Crystal, Space group, Case, measured, Theory, Result
FeGe2, I4/mcm, -, -, r²SCAN, mean energy of a set of vacancies 1.29 eV
triclinic Sc5AsS6, P1, (12-1) surface plane, -, r²SCAN, surface energy 0.61 J/m²
trigonal LaNa3As2, P-3m1, (11-20) surface plane, -, r²SCAN, surface energy 0.55 J/m²
LiMg4RhF12, I41md, (100) surface, -, r²SCAN, surface energy 0.72 J/m²
cubic Ga2BeO4, Fd-3m, -, -, HSE, computed band gap 5.92 eV
trigonal WCr2O6, P-31m, -, WCr2O6 (P42/mnm): density = 6680 kg/m³, r²SCAN, density 7.13 g/cm³; energy above competing phases 23 meV/atom; cohesive energy 5.93 eV/atom
rock-salt lithium bromide, -, -, band gap = 7.6 eV (NaCl structure), HSE, computed band gap 6.31 eV
tetragonal Ru2CsP2, I4/mmm, face: (0 0 1), -, r²SCAN, share of the equilibrium shape on {001} 55 %